DFT results

Crystal & Space group & Case & Theory & Remark & Result \\
\hline
Al1 B1 N2 & P3m1, trigonal & (10$\bar{1}$0) plane strained biaxially by +2.4% & DFT-PBE & - & energy relative to the unstrained cell 15.00 meV/atom; mean in-plane stress, positive in tension 11.85 GPa \\
wurtzite ZnS & P63mc & -0.5% uniaxial strain along [0001] & Stillinger-Weber (force field) & - & energy relative to the unstrained cell 0.106 meV/atom; uniaxial stress, positive in tension -0.337 GPa \\
L12 YPt$_3$ & - & (001) plane strained biaxially by +2% & PET-OMAD-S (machine-learned potential) & - & energy relative to the unstrained cell 9.138 meV/atom; mean in-plane stress, positive in tension 4.258 GPa \\
layered LiCoO2 & - & (0001) in-plane biaxial strain of +2.4%, no out-of-plane cell relaxation & DFT-PBEsol & - & energy relative to the unstrained cell 12.31 meV/atom; mean in-plane stress, positive in tension 10.53 GPa \\
zincblende GaAs & F$\bar{4}$3m, cubic & ε$_{biax}$ = -3% in the (001) plane, all other strains zero & PET-MAD-S 1.6 (machine-learned potential) & - & energy relative to the unstrained cell 19.89 meV/atom; mean in-plane stress, positive in tension -4.971 GPa \\
Al2 As1 Sb1 & P$\bar{4}$m2, tetragonal & ε$_{biax}$ = +2% in the (001) plane, all other strains zero & DFT-PBE & - & energy relative to the unstrained cell 8.450 meV/atom; mean in-plane stress, positive in tension 2.374 GPa \\
beta-Sn & I41/amd & +2.4% biaxial strain in the (001) plane & DFT-PBEsol & doubtful & energy relative to the unstrained cell 6.902 meV/atom \\
InGaN2 & P3m1 & -1% biaxial strain in the (0001) plane & DFT (LDA) & - & energy relative to the unstrained cell 2.535 meV/atom; mean in-plane stress, positive in tension -3.123 GPa \\
fcc Al & - & uniaxial strain ε = +1% along [001] & PET-OMAD-S (machine-learned potential) & - & energy relative to the unstrained cell 0.398 meV/atom; uniaxial stress, positive in tension 0.808 GPa \\
wurtzite AlN & P63mc & -0.75% uniaxial strain along [11-20] & PBE+D3 & - & energy relative to the unstrained cell 0.610 meV/atom; uniaxial stress, positive in tension -2.506 GPa \\
rutile SnO$_2$ & P4$_2$/mnm, tetragonal & (001) plane strained biaxially by -1.5% & DFT (LDA) & - & energy relative to the unstrained cell 5.385 meV/atom; mean in-plane stress, positive in tension -5.009 GPa \\
Al1 Ga1 P2 & P3m1, trigonal & ε$_{biax}$ = +2% in the (0001) plane, all other strains zero & DFT-r2SCAN & - & energy relative to the unstrained cell 11.04 meV/atom; mean in-plane stress, positive in tension 4.150 GPa \\
C2 Hf1 Si1 & R3m, rhombohedral & (0001) plane strained biaxially by -0.5% & DFT-PBEsol & - & energy relative to the unstrained cell 0.810 meV/atom; mean in-plane stress, positive in tension -1.716 GPa \\
antifluorite Na$_2$Se & - & ε$_{biax}$ = +1% in the (111) plane, all other strains zero & RPBE & - & energy relative to the unstrained cell 1.016 meV/atom; mean in-plane stress, positive in tension 0.561 GPa \\
rock-salt CaS & Fm-3m & +1.6% biaxial strain in the (111) plane & DFT-r2SCAN & - & energy relative to the unstrained cell 4.143 meV/atom; mean in-plane stress, positive in tension 1.825 GPa \\
fcc Cu & - & ε$_{biax}$ = -2.25% in the (001) plane, all other strains zero & DFT-PBEsol & doubtful & energy relative to the unstrained cell 13.86 meV/atom \\
hcp Zn & P6$_3$/mmc, hexagonal & uniaxial strain ε = +2.4% along [11$\bar{2}$0] & DFT-PBEsol & doubtful: the k-mesh, or the interpolation on it, may be too coarse & energy relative to the unstrained cell 3.899 meV/atom; uniaxial stress, positive in tension 3.475 GPa \\
Ga1 Ti2 & P6$_3$/mmc, hexagonal & (0001) plane strained biaxially by -4.5% & MACE-MPA-0 (machine-learned potential) & - & energy relative to the unstrained cell 76.31 meV/atom; mean in-plane stress, positive in tension -18.06 GPa \\
Be1 S2 Zn1 & P3m1, trigonal & (0001) plane strained biaxially by +1.5% & DFT-PBE & - & energy relative to the unstrained cell 3.566 meV/atom; mean in-plane stress, positive in tension 2.387 GPa \\
B2NAs & P-4m2 & +2% biaxial strain in the (100) plane, other dimensions held & DFT-r2SCAN & - & energy relative to the unstrained cell 12.43 meV/atom; mean in-plane stress, positive in tension 10.24 GPa \\
C2 Si1 Ti1 & P$\bar{4}$m2, tetragonal & (110) plane strained biaxially by +2% & PET-OMat-S (machine-learned potential) & - & energy relative to the unstrained cell 5.420 meV/atom; mean in-plane stress, positive in tension 3.440 GPa \\
ZnAl$_2$O$_4$ spinel & Fd$\bar{3}$m, cubic & uniaxial strain ε = +2.4% along [001] & PET-OMat-S (machine-learned potential) & - & energy relative to the unstrained cell 3.161 meV/atom; uniaxial stress, positive in tension 4.211 GPa \\
zincblende CdTe & F$\bar{4}$3m, cubic & uniaxial strain ε = +2.4% along [110] & PBEsol+D3 & - & energy relative to the unstrained cell 1.921 meV/atom; uniaxial stress, positive in tension 0.772 GPa \\
zincblende InP & F$\bar{4}$3m, cubic & (111) plane strained biaxially by +0.75% & DFT-PBE & - & energy relative to the unstrained cell 0.968 meV/atom; mean in-plane stress, positive in tension 0.963 GPa \\
w-InN & - & uniaxial strain ε = +2.4% along [11$\bar{2}$0] & PBE+SOC & - & energy relative to the unstrained cell 4.029 meV/atom; uniaxial stress, positive in tension 3.423 GPa \\
2H-SiC & P6$_3$mc, hexagonal & (11$\bar{2}$0) plane strained biaxially by +0.8% & GFN1-xTB (tight binding) & - & energy relative to the unstrained cell 2.051 meV/atom; mean in-plane stress, positive in tension 3.613 GPa \\
zincblende AlP & - & (001) plane strained biaxially by -1.5% & PET-MAD-S 1.6 (machine-learned potential) & - & energy relative to the unstrained cell 3.731 meV/atom; mean in-plane stress, positive in tension -1.989 GPa \\
Al1 B2 N3 & I$\bar{4}$m2, tetragonal & (100) plane strained biaxially by +1% & DFT (LDA) & - & energy relative to the unstrained cell 3.318 meV/atom; mean in-plane stress, positive in tension 7.842 GPa \\
N3 Nb1 Ta2 & R32, rhombohedral & (0001) plane strained biaxially by +3.6% & DFT-PBEsol & - & energy relative to the unstrained cell 63.91 meV/atom; mean in-plane stress, positive in tension 25.26 GPa \\
As1 B2 Sb1 & P$\bar{4}$m2, tetragonal & ε$_{biax}$ = +3% in the (100) plane, all other strains zero & PET-OMat-S (machine-learned potential) & - & energy relative to the unstrained cell 23.86 meV/atom; mean in-plane stress, positive in tension 7.438 GPa \\
B2 LuAu & Pm-3m & +3% biaxial strain in the (001) plane, other dimensions held & CHGNet 0.3.0 (machine-learned potential) & - & energy relative to the unstrained cell 22.57 meV/atom; mean in-plane stress, positive in tension 4.985 GPa \\
Si5 Sn1 & I$\bar{4}$m2, tetragonal & ε$_{biax}$ = +3% in the (001) plane, all other strains zero & PET-MAD-S 1.6 (machine-learned potential) & - & energy relative to the unstrained cell 20.73 meV/atom; mean in-plane stress, positive in tension 4.672 GPa \\